First-principles data

| crystal | symmetry | case | method | remark | result | measured |
|---|---|---|---|---|---|---|
| WRuN(100) slab | P4/nmm, No. 129 | slab thickness = 4.2 Å | GGA-PBE | - | work function Φ 4.63 eV | - |
| TiSb$_2$(101) slab | I4/mcm, No. 140 | slab thickness = 10.8 Å | r²SCAN | - | mean nearest-neighbor separation 2.812 Å; geometric slab thickness excluding atomic radii 9.596 Å; minimum nearest-neighbour distance 2.745 Å | - |
| Ga$_3$AlN$_4$ | P3m1, No. 156 | neutral $\mathrm{V_{N}}$ (site 4 of 4), 32-atom supercell, referenced to the pure elements | GGA-PBE | - | E$_{form}$ 3.64 eV | - |
| SnBiSbTe$_4$ | R3m, No. 160 | nanosheet, thickness 1 layer | rev-vdW-DF2 | - | EA 4.48 eV | - |
| L10 MnGa | P4/mmm | (110) surface, 9.6 Å film | CHGNet 0.3.0 (machine-learned potential) | - | surface formation energy 0.76 J m-2 | - |
| PtHg$_4$ | Im$\bar{3}$m, No. 229 | - | GGA-PBE | - | electronic density of states near the Fermi level (within about 0.4 eV) 0.089 states/eV per atom | - |
| EuY$_2$Se$_4$ | I$\bar{4}$2d, No. 122 | $\mathrm{Sr_{Y}}$, 1 out of 8 | GGA-PBE | - | cell spin magnetic moment 27 Bohr magnetons; highest spin moment of any atom 6.651 Bohr magnetons | - |
| Mg$_2$ZnCd$_3$O$_6$ | Cm, No. 8 | - | HSE06@PBE | - | theoretical VBM–CBM gap 2.16 eV | - |
| SiGe | P3m1, No. 156 | - | HSEsol | - | theoretical width of the largest electronic gap close to E$_F$ 1.030 eV; theoretical energy gap between occupied and unoccupied states 1.030 eV | Si0.5Ge0.5 (alloy, amorphous): optical gap = 1.45 eV (film, hydrogenated a-Si,Ge:H, about 50 at.% Ge, glow discharge, Tauc plot) |
| HfZrO$_4$(110) slab | I4$_1$/a, No. 88 | slab thickness = 7.1 Å | GGA-PBEsol | - | theoretical VBM–CBM gap 3.52 eV | - |
| Ni2GeSi | Pmm2 | (110) surface, 6.9 Å film | PET-OMat-S (machine-learned potential) | - | surface formation energy 0.79 J m-2 | - |
| Mg$_4$TeSe$_3$ | R3m, No. 160 | $\mathrm{As_{Se}}$ (site 1 of 3), (0001) biaxial strain ε$_∥$ = -3% (ordered-cell indexing), 1 of 12 sublattice sites | GGA-PBE | doubtful: the moment doesn't fit the electron count, so bands are partly filled on this k-mesh | cell spin magnetic moment 0.556 Bohr magnetons; highest spin moment of any atom 0.140 Bohr magnetons | - |